DFT results

We ran DFT-PBEsol on Na4AuBiS4 (C2/m, #12) (uniaxially strained by -2.4% along [010]) and found that its longest distance from Bi to its first shell of neighbours is 2.753 Å and its mean transverse strain is 0.838 %.
We ran DFT-PBEsol on Ni3Sn2Bi2 (Cm, #8) (under 3 GPa) and found that its longest distance from Bi to its first shell of neighbours is 2.776 Å and its change in volume is -2.731 %.
We ran DFT-PBEsol on ordered In0.75Ga0.25Bi (Pmm2, #25) ((100)-plane biaxial strain: -1.2%) and found that its longest distance from Bi to its first shell of neighbours is 3.807 Å and its strain normal to the (100) plane is 1.512 %.
When BiNbBr8 (C2/m, #12) ((001)-plane biaxial strain: -0.75%) is calculated with PBE+D3(BJ), the longest distance from Bi to its first shell of neighbours is 2.901 Å and the strain normal to the (001) plane is 0.514 %.
When demicheleite-(Br) (BiSBr) (Pnma) (-2% biaxial strain in the (010) plane) is calculated with PBE+D3(BJ), the longest distance from Bi to its first shell of neighbours is 3.053 Å.
When Ba2BiTaO6 (Pmm2, #25) (uniaxially strained by +2% along [001]) is calculated with DFT-PBE, the longest distance from Bi to its first shell of neighbours is 2.457 Å and the mean transverse strain is -0.675 %.
We ran DFT-PBE on KBiHf2O6 (Amm2) and found that its longest distance from Bi to its first shell of neighbours is 2.455 Å.
When ordered Ta0.25Nb0.75Bi (Pmm2, #25) (uniaxially strained by +1% along [001]) is calculated with DFT-PBE, the longest distance from Bi to its first shell of neighbours is 2.899 Å and the mean transverse strain is -0.300 %.
When Hg3Bi2S2Cl8 (C2/m) (-3% biaxial strain in the (001) plane) is calculated with r²SCAN+D3(BJ), the longest distance from Bi to its first shell of neighbours is 3.055 Å and the strain normal to the (001) plane is 3.324 %.
When Ba2BiSbS6 (C2/m, #12) (uniaxially strained by +4.5% along [100]) is calculated with DFT-PBE, the longest distance from Bi to its first shell of neighbours is 2.831 Å and the mean transverse strain is -1.573 %.
We ran DFT-PBE on Cu2BiSbS4 (P2_1/m, #11) (uniaxially strained by +1.2% along [010]) and found that its longest distance from Bi to its first shell of neighbours is 2.693 Å and its mean transverse strain is -0.373 %.
We ran DFT-PBEsol on LiBiV2O7 (C2) (+1.6% uniaxial strain along [001]) and found that its longest distance from Bi to its first shell of neighbours is 2.458 Å and its mean transverse strain is -0.559 %.
When polarite (BiPd) ((100)-plane biaxial strain: -0.8%) is calculated with DFT-PBEsol, the longest distance from Bi to its first shell of neighbours is 3.211 Å and the strain normal to the (100) plane is 1.178 %.
When Bi4AsO4Br (C2/m, #12) ((001)-plane biaxial strain: -3%) is calculated with DFT-PBE, the longest distance from Bi to its first shell of neighbours is 2.400 Å and the strain normal to the (001) plane is 2.180 %.
When AgInBi (Imm2, #44) (uniaxially strained by +2% along [010]) is calculated with DFT-r2SCAN, the longest distance from Bi to its first shell of neighbours is 3.544 Å and the mean transverse strain is -0.746 %.
When TaBiV2O10 (Pm, #6) (under 6 GPa) is calculated with DFT-PBE, the longest distance from Bi to its first shell of neighbours is 2.292 Å and the change in volume is -4.582 %.
We ran DFT-PBE on Ba2ZnBiSb (Ima2, #46) ((100)-plane biaxial strain: -1.2%) and found that its longest distance from Bi to its first shell of neighbours is 2.876 Å and its strain normal to the (100) plane is 0.565 %.
When BiSeCl (Pnma) is calculated with DFT-PBE, the longest distance from Bi to its first shell of neighbours is 3.024 Å.
We ran DFT-PBEsol on parkerite-type Pd3Bi2Se2 ((010)-plane biaxial strain: +1%) and found that its longest distance from Bi to its first shell of neighbours is 3.071 Å and its strain normal to the (010) plane is -1.013 %.
We ran PBE+D3(BJ) on BiSbS2I2 (Pmn2_1, #31) (uniaxially strained by +1.5% along [100]) and found that its longest distance from Bi to its first shell of neighbours is 2.777 Å and its mean transverse strain is -0.573 %.
We ran DFT-PBE on Bi-IV (Cmce) (-1% biaxial strain in the (001) plane) and found that its longest distance from Bi to its first shell of neighbours is 3.753 Å and its strain normal to the (001) plane is 0.859 %.
When AgBi2S3Br (P2_1/m, #11) (uniaxially strained by -2.4% along [100]) is calculated with DFT-PBEsol, the longest distance from Bi to its first shell of neighbours is 3.176 Å and the mean transverse strain is 0.832 %.
When FeBiI (Pmn2_1, #31) is calculated with DFT-PBEsol, the longest distance from Bi to its first shell of neighbours is 2.663 Å.
When LiBiSeTe (Pmn2_1, #31) (uniaxially strained by +1% along [001]) is calculated with DFT-PBEsol, the longest distance from Bi to its first shell of neighbours is 3.514 Å and the mean transverse strain is -0.185 %.